{"formula": "intermetallic Ir2PtNiAl2", "sg": "P4mm", "xc": "PET-OMat-S (machine-learned potential)", "elastic stiffness coefficient c44 [GPa]": 116.2, "polycrystalline Poisson's ratio ν (Hill average)": 0.322, "longitudinal wave velocity of the polycrystalline aggregate [km/s]": 4.881, "shear sound speed (polycrystalline) [km/s]": 2.499, "Debye temperature (elastic) [K]": 349.0}
{"formula": "Cu3Ag3O2 (copper silver oxide)", "sg": "P1", "xc": "MACE-MPA-0 (machine-learned potential)", "formation energy per atom [eV/atom]": -0.15}